Calculated properties

Calculations on Au substituting for Pd (next to 10 Pd and 2 V) in VPd8 [I4/mmm] (1 in 24) with HSE06 yield a density of states within about 0.4 eV of the Fermi level of 0.616 states/eV per atom.